{"compound": "amorphous InGaZnO4 (cooled at 3 K/ps)", "system": "O atom (bonded to 2 In and 2 Zn at 1.98 to 2.16 Å), defect-free, quenched sample 8", "method": "HSE06 on r2SCAN geometries", "remark": "such values missed their lab check; a learned potential made the glass", "¹⁷O quadrupole coupling constant (C_Q) [MHz]": -2.78}